Simulation summary

crystal & symmetry & system & theory & remark & result \\
\hline
Mg$_5$Zn & #155 & (10$\bar{1}$0) slab, 9.2 Å slab & GGA-PBEsol & - & near-Fermi-level density of states (DOS, window half-width ≈ 0.2 eV) 0.447 states/eV per atom \\
Ta4SnC2P & P-6m2 & - & GGA-PBEsol & - & near-Fermi-level density of states (DOS, window half-width ≈ 0.2 eV) 0.390 states/eV per atom; shear modulus (VRH average) 105.3 GPa; Young's modulus (Voigt–Reuss–Hill average) 271.1 GPa; elastic tensor component C$_{11}$ 331.6 GPa; elastic tensor component C$_{12}$ 115.8 GPa; elastic tensor component C$_{13}$ 174.1 GPa \\
TlInSe & #12 & (100) slab, 21.6 Å slab & GGA-PBEsol & - & near-Fermi-level density of states (DOS, window half-width ≈ 0.2 eV) 0.173 states/eV per atom \\
Sc$_2$CoSiGe & #12 & - & r²SCAN+rVV10 & - & near-Fermi-level density of states (DOS, window half-width ≈ 0.2 eV) 0.575 states/eV per atom \\
WIrRh & #11 & - & GGA-PBEsol & - & near-Fermi-level density of states (DOS, window half-width ≈ 0.2 eV) 0.693 states/eV per atom; shear modulus (VRH average) 181.8 GPa; Young's modulus (Voigt–Reuss–Hill average) 464.3 GPa; Hill-averaged Poisson ratio 0.277; isotropic aggregate V$_P$ 5.634 km s⁻¹; polycrystalline transverse sound velocity 3.130 km s⁻¹ \\
Pd2Te & I4/mmm & (001) surface, 8.2 Å film & GGA-PBEsol & - & near-Fermi-level density of states (DOS, window half-width ≈ 0.2 eV) 0.548 states/eV per atom \\
Ta8Ag & I4/mmm & - & r²SCAN & - & near-Fermi-level density of states (DOS, window half-width ≈ 0.2 eV) 0.809 states/eV per atom \\
Ni$_2$CuSb & #225 & (110) slab, 6.3 Å slab & HSE & - & near-Fermi-level density of states (DOS, window half-width ≈ 0.2 eV) 0.315 states/eV per atom \\
LiSnS$_2$ & #166 & (10$\bar{1}$0) slab, 5.4 Å slab & LDA & - & near-Fermi-level density of states (DOS, window half-width ≈ 0.2 eV) 0.127 states/eV per atom \\
Y$_6$Al$_2$N & #225 & (111) slab, 16.4 Å slab & GGA-PBEsol & - & near-Fermi-level density of states (DOS, window half-width ≈ 0.2 eV) 0.912 states/eV per atom \\
Sr2Ag2Ga & C2/c & (100) surface, 10.0 Å film & HSE & - & near-Fermi-level density of states (DOS, window half-width ≈ 0.2 eV) 0.511 states/eV per atom \\
Ti$_5$Mn$_4$Cu & #123 & (110) slab, 8.4 Å slab & WC & doubtful & near-Fermi-level density of states (DOS, window half-width ≈ 0.2 eV) 1.156 states/eV per atom; electron spin polarization in an energy window around E$_F$ -41.08 %; largest local magnetic moment (spin contribution) 2.850 μB \\
Ag$_3$Cu$_2$ & #139 & (110) slab, 7.9 Å slab & GGA-PBEsol & - & near-Fermi-level density of states (DOS, window half-width ≈ 0.2 eV) 0.281 states/eV per atom \\
Sr$_2$PtNiO$_6$ & #148 & (11$\bar{2}$0) slab, 11.1 Å slab & LDA & - & near-Fermi-level density of states (DOS, window half-width ≈ 0.2 eV) 0.647 states/eV per atom \\
Y$_5$NiAu$_4$ & #123 & (101) slab, 10.3 Å slab & r²SCAN & - & near-Fermi-level density of states (DOS, window half-width ≈ 0.2 eV) 0.628 states/eV per atom \\
ScHfP$_2$ & #141 & (110) slab, 9.2 Å slab & HSE & - & near-Fermi-level density of states (DOS, window half-width ≈ 0.2 eV) 0.253 states/eV per atom \\